At the PBE0 level, lanthanum orthotantalate [P2/c, No. 13] (-1% [001] uniaxial strain) shows a calculated VBM–CBM gap of 6.3 eV.